DFT results

NiMnTaTi in F-43m
functional: PBEsol
formation energy: -0.26 eV per atom

CuVTiTa in Ama2
functional: BEEF-vdW
formation energy: 0.08 eV per atom

SnAgSb in P3m1
functional: HSE06
remark: doubtful: it includes the strain energy of another functional's geometry
formation energy: 0.16 eV per atom

IrRbS₂ in R-3m
functional: WC
formation energy: -0.75 eV per atom